First-principles data

## Re-doped 2H-MoTe₂ (P63/mmc, 12.5% of Mo sites substituted, 1.6×10²¹ cm⁻³), bulk layered crystal, periodic array of neutral dopants, at the undoped r2SCAN+rVV10 lattice, site symmetry mm2, no spin-orbit coupling
TASK on r2SCAN+rVV10 geometries results
remark: not checked against measurements; another form is close in energy, and other methods may prefer it
energy of the conduction valley at K relative to the band edge in the undoped host: 0.027 eV
Ev − Ev,K (undoped host): 0.038 eV
Δ(E_VBM − E_K) of the valence valley at K on doping: -0.082 eV

## 2H-MoTe2 (P63/mmc) with V on 2% of the Mo sites (2.6×10²⁰ cm⁻³), bulk layered crystal, periodic array of neutral dopants, at the undoped r2SCAN+rVV10 lattice, no spin-orbit coupling
LAK on r2SCAN+rVV10 geometries results
remark: not checked against measurements
energy of the conduction valley at K relative to the band edge in the undoped host: 0.171 eV
doped-minus-undoped energy of the conduction valley at K relative to the conduction band edge: -0.003 eV
Ev − Ev,K (undoped host): 0.025 eV
Δ(E_VBM − E_K) of the valence valley at K on doping: -0.005 eV

## MoTe₂ (2H polytype, P63/mmc) containing 2.6×10²⁰ I atoms per cm³ on 1% of its Te lattice sites, bulk layered crystal, periodic array of neutral dopants, at the undoped r2SCAN+rVV10 lattice, no spin-orbit coupling
TASK on r2SCAN+rVV10 geometries results
remark: not checked against measurements
energy of the conduction valley at K relative to the band edge in the undoped host: 0.026 eV
doped-minus-undoped energy of the conduction valley at K relative to the conduction band edge: 0.013 eV
Ev − Ev,K (undoped host): 0.038 eV
Δ(E_VBM − E_K) of the valence valley at K on doping: -0.004 eV